{"compound": "P4 Re1 Ta1 W2", "space_group": "P-6m2", "method": "DFT (PBEsol)", "electrical resistivity at 300 K [uOhm cm]": 29.9}